We ran r2SCAN molecular dynamics on the oxygen recoil atom in InGaZnO4 (layered structure with Ga/Zn ordering, lattice parameters b < a < c, bonded to 1 Ga and 3 In, 182-atom cell, 0 K, knock-on direction roughly 3° off [-100], 28° away from the nearest bond direction, path passing 1.1 Å from the In atom 2.0 Å ahead, one trajectory after a 22.6 eV recoil) (remark: may be off, as a trajectory didn't conserve energy well; may depend on the k-points and the cell's size) and found that its potential energy over the perfect crystal's (at 27.87 fs) is 12.60 eV, its potential energy over the perfect crystal's (at 41.47 fs) is 11.98 eV, its potential energy over the perfect crystal's (at 61.81 fs) is 15.70 eV, its potential energy over the perfect crystal's (at 94.44 fs) is 15.37 eV, its potential energy over the perfect crystal's (at 140.98 fs) is 14.24 eV and its potential energy over the perfect crystal's (at 210.35 fs) is 12.69 eV.
We ran r2SCAN+rVV10 on a TaN(111)(Ta-terminated)/Hf0.5Zr0.5O2(001)/TaN(111)(Ta-terminated) supercell in short circuit, with Hf0.5Zr0.5O2 in the monoclinic P21/c phase (8 cation planes thick, ordered alloy, clamped to the polar phase's lattice, twofold axis a along the polar phase's long axis, rock-salt TaN strained to fit the film, abrupt single-domain model, at the wider of its two interfaces) (remark: not checked against measurements; the film reconstructed here) and found that its areal density of contacts from the film's O to the electrode's Ta is 18.9 per nm², its shortest length of contacts from the film's O to the electrode's Ta is 2.06 Å, its mean length of contacts from the film's O to the electrode's Ta is 2.21 Å, its areal density of contacts from the film's Hf to the electrode's Ta is 15.1 per nm², its shortest length of contacts from the film's Hf to the electrode's Ta is 2.80 Å and its mean length of contacts from the film's Hf to the electrode's Ta is 3.28 Å.
We ran r2SCAN+rVV10 on Nb6/Ir(111) (lowest-energy structure found, unreacted with the surface) (remark: this method missed its lab check; the program warned about an electronic state) and found that its energy to detach one atom as an isolated adatom is -0.23 eV.
We ran LC-ωPBE-D3(BJ)/SMD//B3LYP-D4 on the aqueous cleavage of the Si-O bond of SiF3-OHf(OH)3 (a cluster model of a silicate of Hf) by water (3 further explicit waters, in pure water, associative path) (remark: this method missed its lab check; includes the metal's uptake of water; the metal may hold too few waters; forms with a further bridge, which can be much lower, were left out) and found that its Gibbs energy of the third intermediate relative to the separated reactants (adduct, 25 °C) is -35.5 kJ/mol, its Gibbs energy of the fourth intermediate relative to the separated reactants (adduct, 25 °C) is -27.9 kJ/mol, its Gibbs energy of the fifth transition state relative to the separated reactants (Si-O breaks, 25 °C) is -8.0 kJ/mol and its Gibbs energy of the product complex relative to the separated reactants (25 °C) is -47.6 kJ/mol.
We ran DFT-r2SCAN on an O atom (bonded to 3 In and 1 Zn at 2.02 to 2.44 Å) in amorphous In-Zn oxide (In:Zn = 5:1) (defect-free, quenched sample 7) (remark: such values missed their lab check; a learned potential made the glass; the sign means little, as η is near 1) and found that its quadrupole coupling C_Q of ¹⁷O is -2.87 MHz and its field-gradient asymmetry η is 0.96.
When the band of the bend of OH bonded to Hf and Si (one mode per cell) at the reacting site before the step O-HfI3* + H2S → O-HfI2(SH)* + HI (earlier: HfI4 binds at O-H and loses I as HI) on (101) surface of α-cristobalite SiO2 with 4.9 Q³ silanols/nm² (in-plane cell area of 1.6 nm²) is calculated with DFT-PBEsol (remark: such values missed their lab check in r2SCAN+rVV10), the harmonic wavenumber is 1166 cm-1.
We ran transition-state theory with Eckart tunneling on ωB97M-V//ωB97X-D3(BJ) on the gas-phase silylation PtCl2(CO)2 + Si2Cl6 → Pt(SiCl3)Cl(CO)2 + SiCl4 (remark: not checked against measurements) and found that its log10 of the rate constant in cm³ molecule⁻¹ s⁻¹ (100 °C, high-pressure limit) is -42.5, its log10 of the rate constant in cm³ molecule⁻¹ s⁻¹ (200 °C, high-pressure limit) is -36.9, its log10 of the rate constant in cm³ molecule⁻¹ s⁻¹ (300 °C, high-pressure limit) is -33.2 and its log10 of the rate constant in cm³ molecule⁻¹ s⁻¹ (400 °C, high-pressure limit) is -30.6.
When C on O's site next to Ca on Ga's site in beta-Ga2O3 in C2/m (charge 0, spin 1/2, on the O site with 3 Ga at a mean 1.91 Å and the Ga site with 6 O at a mean 2.00 Å, about C1 symmetry, nucleus: Ga with 3 O at 1.84 to 1.87 Å and 1 C at 1.95 Å, 1.95 Å from the atom with the most spin) is calculated with DD-PBE0 on HSE06 geometries (remark: the isotropic part lacks core polarization), the isotropic ⁶⁹Ga hyperfine coupling a is -108 MHz and the axial ⁶⁹Ga hyperfine coupling b (A∥ = a + 2b) is 8.98 MHz.
When the surface reaction HCHO_ads → HCO_ads + H_ads on Mo(110) with 1.8 × 10¹⁴ cm⁻² of preadsorbed CH2CHCHCH2 (in-plane cell area 1.12 nm²) is calculated with rev-vdW-DF2 (remark: this method missed its lab check on clean surfaces' barriers; the layer has a lower arrangement that the search missed), the activation barrier from the adsorbed reactant is 0.40 eV, the reverse activation barrier from the separately adsorbed products is 0.97 eV and the energy of the transition state less that on the clean surface, both relative to the gas is -0.06 eV.
We ran r2SCAN ΔSCF on r2SCAN+rVV10 geometries on an O atom (bonded to H and Si, and to Hf of the surface; donating an H bond to O) of intact adsorbed SiMe3(OH) on hydroxylated monoclinic HfO2(-111) surface (2.3 terminal OH/nm², 2.3 bridging OH/nm²) (at a coverage of 0.76/nm²) (remark: its lab check passed, but had no case like this) and found that its core-level O 1s binding energy (from the vacuum level of the adsorbate-free surface, calibrated to one measured line) is 537.14 eV, its core-level O 1s binding-energy shift (relative to the substrate's own line) is 1.94 eV, its initial-state part of the O 1s shift (relative to the substrate's own line) is 0.69 eV and its final-state (screening) part of the O 1s shift (relative to the substrate's own line) is 1.25 eV.
We ran a mean-field microkinetic model on r2SCAN+rVV10//rev-vdW-DF2 (worse than guessing on published processes) on thermal ALD of Mo5Si3 on Si-terminated Mo5Si3(110) from MoO2Cl2, then Si2H6 (doses: 10 Pa for 2 s then 100 Pa for 10 s, with 5 s purges) (remark: this model missed its lab check; some by-products' volatility is assumed; saturation is unsure, as dense layers rebuild the surface; no growth of Mo5Si3, with solid SiO2 favoured; that may be false, as this functional puts deposition too far uphill) and found that its net Mo growth per cycle (400 °C) is 0.00 atoms/nm² and its net Si growth per cycle (400 °C) is 0.00 atoms/nm².
We ran r2SCAN+rVV10 on rev-vdW-DF2 geometries on an ordered monolayer of the thiol C18H38S (R-SH → RS* + ½ H2, R = octadecyl) on clean Ta-terminated θ-TaN(0001) (grafting density 5.38 molecules/nm², 2 per simulation cell) (remark: not checked against measurements; the uncoated surface has a lower, rebuilt form) and found that its reaction energy per molecule (from the uncoated surface and the gas, negative if favourable) is -4.39 eV.
When the etch step *TiF2 + HCl(g) → *TiF2-Cl + H (on 1 O) (HCl splitting its H-Cl bond) on fluorinated anatase TiO2(101) with 5.2 terminal and 5.2 bridging F per nm² (simulation cell of 1.16 nm²) is calculated with RPBE//r2SCAN+rVV10 (remark: not checked against measurements), the activation barrier (from the adsorbed state) is 1.51 eV, the transition-state energy (relative to the separated reactants) is 1.58 eV, the reverse barrier is 0.25 eV and the overall barrier (largest rise from any state to a later one) is 1.58 eV.
When a Si atom (bonded to 1 O at 1.64 Å and 3 Si at 2.35 to 2.41 Å; bonded to the added O; 1.3 Å into the Si from the interface) at a Si dangling bond (backed by three Si) with added OH (charge 0; 0.1 Å into the Si from the interface) in a stack of nitrided Si(001)/SiO2 stack is calculated with PBEsol ΔSCF on HSE06 geometries (remark: atoms' shifts narrowly missed their lab check; one small model of the interface; the frozen core made Si's shifts 12% too large in test molecules), the core-level Si 2p binding-energy shift (relative to the same atom without the defect) is 0.59 eV, the initial-state part of the Si 2p shift (relative to the same atom without the defect) is 0.47 eV and the final-state (screening) part of the Si 2p shift (relative to the same atom without the defect) is 0.12 eV.
We ran DFT-HSE06 on N on Si's site next to S on Si's site in diamond cubic Si in Fd-3m (charge 0, spin 1/2, about C3v symmetry, nucleus: Si with 4 Si at 2.35 to 2.41 Å, 5.92 Å from the atom with the most spin, mean of 6 alike) (remark: the cell is far too small for this state; sensitive to the k-mesh) and found that its net spin on the atom (in its Voronoi cell) is 0.007 electrons, its net s spin on the atom (in its PAW sphere) is 0.001 electrons and its net p spin on the atom (in its PAW sphere) is 0.001 electrons.
When a W atom (bonded to 1 N at 2.08 Å, 1 O at 2.37 Å and 6 W at 2.65 to 3.23 Å; bonded to the added N; in the electrode's outer plane) at N on O's site (1.3 Å outside the electrode's outer plane) in a stack of amorphous HfO2 between W(110) electrodes with 6.2 more O per nm² is calculated with LAK ΔSCF on r2SCAN geometries (remark: atoms' shifts narrowly missed their lab check; one small model of the interface; the stack has a lower, rebuilt form), the core-level W 4f7/2 binding energy (from the Fermi level, calibrated to one measured line) is 31.44 eV and the core-level W 4f binding-energy shift (relative to the mean line inside the electrode without the defect) is 0.29 eV.
We ran PBEsol ΔSCF on r2SCAN+rVV10 geometries on a surface Y atom (bonded to 5 O, and to Cl of the adsorbate; 1.5 Å below the adsorbate-free surface's top heavy atom) beside reacted SiMe3Cl (split into C3H9Si (on O) and Cl (on Y)) on fluorinated bixbyite Y2O3(111) with a bridging fluorine density of 3.1 × 10¹⁴ cm⁻² (at a coverage of 0.52/nm²) (remark: its lab check passed, but had no case like this; other products may be lower; less sure for a transition metal in a compound) and found that its core-level Y 3d5/2 binding-energy shift (relative to the substrate's own line) is 0.17 eV.
We ran a mean-field microkinetic model on r2SCAN+rVV10//rev-vdW-DF2 (worse than guessing on published processes) on thermal atomic layer deposition of Ti5Si3 on Si/Ti-terminated Ti5Si3(0001), first dose [Ti(CH3CH(CH3)O)4], second dose SiH4 (doses: 10 Pa for 2 s then 100 Pa for 10 s, with 5 s purges) (remark: this model missed its lab check; the model has no sink for the precursor's carbon, so any that stays limits growth; no growth of Ti5Si3, with solid SiO2 favoured; that may be false, as this functional puts deposition too far uphill) and found that its net Si growth per cycle (300 °C) is 0.00 atoms/nm², its net Ti growth per cycle (300 °C) is 0.00 atoms/nm², its net Si growth per cycle (400 °C) is 0.00 atoms/nm² and its net Ti growth per cycle (400 °C) is 0.00 atoms/nm².
When a single Mo adatom at a densely packed step edge of Ag(100) is calculated with transition-state theory on RPBE with r2SCAN+rVV10's prefactor (remark: the same calculation in r2SCAN+rVV10 missed its lab check on barriers; the adatom is metastable, as it's lower once it enters or rearranges the surface), the rate per path of descending the step by a hop (25 °C) is 140 s⁻¹, the rate per path of descending the step by a hop (100 °C) is 17000 s⁻¹, the rate per path of descending the step by a hop (250 °C) is 3.9e+06 s⁻¹ and the rate per path of descending the step by a hop (400 °C) is 8e+07 s⁻¹.
When a Zn atom (neighbours O at 1.94, 1.98 and 2.14 Å; H at 1.62 Å; nearest metal Zn at 2.93 Å; 1.62 Å from the defect) at an O vacancy holding one H (charge -1; as H on metal; the missing O was bonded to 1 Ga and 2 Zn; nearest metals Ga at 1.6 Å, Zn at 1.7 Å, Zn at 2.3 Å, Zn at 3.1 Å and Zn at 3.2 Å) in amorphous phase of In-Ga-Zn-O with 1:1:4 cation stoichiometry is calculated with r2SCAN ΔSCF (remark: not checked against measurements; a learned potential made the glass; metals trap two of the electrons, and in HSE06 such forms are almost never as stable as charge +1; without the cell's charged background, about 0.2 eV higher per unit of positive charge), the core-level Zn 2p binding-energy shift (relative to its element's mean in the defect-free film) is 0.19 eV.
We ran HSE06 ΔSCF on r2SCAN geometries on an Al–O defect pair (Al_Si–O_C) in 4H-SiC (4H polytype, charge -1, on the Si site with 4 C at 1.88 to 1.89 Å and the C site with 4 Si at 1.88 to 1.90 Å, atom: Al with 1 O at 1.91 Å and 3 C at 1.97 to 2.02 Å, part of the defect) (remark: such values missed their lab check, which had only other elements) and found that its core-level Al 2p binding-energy shift (relative to Al on Si's site at charge -1) is 0.74 eV.
We ran r2SCAN molecular dynamics on the recoil ejection of O from the surface of bare tetragonal SrTiO3(001), SrO-ended (kick along the outward normal to the O atom, which has 1 O-Ti and 4 O-Sr bonds to the surface and is outermost, 1.21 nm² cell at 0 K, one trajectory after a recoil of 10.05 eV) (remark: the fragment may still share charge with the slab where its flight was stopped) and found that its magnetic moment within the O's atomic spheres (at 45.57 fs) is 0.95 μB and its magnetic moment within the O's atomic spheres (at 53.79 fs) is 0.99 μB.
We ran r2SCAN-D4/SMD//B3LYP-D4 on the aqueous cleavage of the Si-Si bond of SiH(OH)-Si on an edge of a ten-atom silicon cage capped with H, as on a (100) face (a cluster model of silicon), by HF with H3O⁺ (3 further explicit waters, etchant at 1 mol/L, its parts already together, a second alternative to the lowest path found, direct path with no adduct) (remark: this method missed its lab check) and found that its Gibbs energy barrier at 25 °C (largest rise from the reactants or any minimum reached first) is 107.0 kJ/mol.
We ran DFT-r2SCAN on a metal with a share of the trapped electrons at an O vacancy (charge 0) in amorphous phase of In-Ga-Zn-O with 3:2:1 cation stoichiometry (remark: such values missed their lab check; a learned potential made the glass; some sites aren't minima in HSE06; some sites include a lasting rearrangement of the glass) and found that its size of the quadrupole coupling C_Q of ⁷¹Ga (mean over 19 sites where that is Ga) is 18.2 MHz, its size of the quadrupole coupling C_Q of ⁷¹Ga (lowest of 19 sites where that is Ga) is 12.5 MHz, its size of the quadrupole coupling C_Q of ⁷¹Ga (highest of 19 sites where that is Ga) is 30.1 MHz and its scatter (1σ) of the size of the quadrupole coupling C_Q of ⁷¹Ga (over 19 sites where that is Ga) is 4.4 MHz.
We ran r2SCAN+rVV10 on the reaction Ge-Se + H2S → Ge-SH + H-Se of one molecule with one Ge-Se bond in amorphous phase of GeSe2 (at one 2.39 Å bond picked as typical, with the attacked Ge bonded to 4 Se, and the leaving Se to 1 Se and 1 Ge at an angle of 102° to the bond, in the product) (remark: a learned potential made the glass) and found that its distance from the attacked Ge to the leaving Se is 4.49 Å, its distance from the attacked Ge to the molecule's S is 2.19 Å, its distance from the molecule's S to the transferred H is 3.02 Å and its distance from the leaving Se to the transferred H is 1.48 Å.
We ran DFT-r2SCAN on N on O's site with added H near the interface of amorphous HfO2 on amorphous In3GaZn2O8 (2.6 Å into the amorphous In3GaZn2O8 from interface 1) (remark: one site in one model; the passivant doesn't stay bonded at the defect; this method missed its lab check) and found that its O-H bond length (charge state +5) is 0.989 Å, its harmonic O-H stretch wavenumber (charge state +5) is 3236 cm-1, its anharmonic O-H stretch wavenumber (charge state +5) is 2891 cm-1, its harmonic O-D stretch wavenumber (charge state +5) is 2356 cm-1 and its anharmonic O-D stretch wavenumber (charge state +5) is 2177 cm-1.
When an O vacancy near the interface of SiO2 on the polar faces of 4H-SiC (3.5 Å into the amorphous SiO2 from interface 1, the Si face, (0001), of 4H-SiC against SiO2, total charge 0, reaction: Si-Si + a free H atom → Si• + H-Si, or a bridge of H) is calculated with HISS + transition-state theory with a kT/h prefactor (remark: one path at one site in one model; the products have a lower arrangement; not checked against measurements), the log10 of the zero-point-corrected reverse rate per second (at 125 °C) is -13.3 and the log10 of the zero-point-corrected reverse rate per second (at 400 °C) is -2.3.
When gaseous In(PH3) (name: (phosphine)indium) is calculated with G0W0@ωB97X-D3(BJ)//ωB97X-D3(BJ) (remark: not checked against measurements), the binding energy of occupied level 7 (counted from the highest, with levels of like energy grouped) is 21.4 eV and the binding energy of occupied level 8 (counted from the highest, with levels of like energy grouped) is 23.5 eV.
We ran DFT-r2SCAN on a Ti vacancy in a stack of amorphous HfO2 and amorphous SiO2 between TiN(001) electrodes with 1.7 more O per nm² (4.2 Å inside the electrode from interface 1 (with the amorphous HfO2), at a site bonded to 6 N, 8.6×10¹³ per cm²) (remark: one site in one model; only its sign was checked against measurements) and found that its shift of the electron barrier (positive if the effective work function rises) is -0.03 eV.
When the surface reaction SiHCl3_ad → SiCl3_ad + H_ad on Si-terminated TaSi2(10-12) in the presence of 15.7 coadsorbed F per nm² (in-plane cell area 1.53 nm²) is calculated with harmonic transition-state theory on r2SCAN+rVV10//rev-vdW-DF2 (remark: the same calculation in rev-vdW-DF2 missed its lab check on clean surfaces' barriers; the layer has a lower arrangement that the search missed; the surface itself rearranges; counts from the reactant's rearranged layer; the top may be too high, as its layer is in a higher form than the reactant's; the search may have missed a lower arrangement of the layer; may include a further rebuilding of the surface; may be too fast, as any rise to the separated fragments isn't counted), the log10 of the reaction probability per collision from the gas (300 °C, if the layer doesn't block it) is -19.8.
We ran DFT-r2SCAN on a Zn atom (bonded to 4 O at 1.88 to 2.04 Å) in amorphous In-Zn-O with In:Zn = 1:3 (undefected host, quenched structure no. 6) (remark: such values missed their lab check; a learned potential made the glass) and found that its quadrupole coupling C_Q of ⁶⁷Zn is 16.6 MHz and its field-gradient asymmetry η is 0.84.
We ran DD-RSH-CAM on C on Cd's site in Mg3CdTe4 in P-43m (an ordered alloy) and found that its zero phonon line (electron capture at charge +1) is 2.07 eV, its relaxation energy (electron capture at charge +1) is 0.34 eV, its mean phonon energy (electron capture at charge +1) is 25 meV, its lower bound on the Huang Rhys factor (electron capture at charge +1) is 13.6, its classical barrier to nonradiative capture (electron capture at charge +1) is 2.23 eV and its emission peak if radiative (electron capture at charge +1) is 1.73 eV.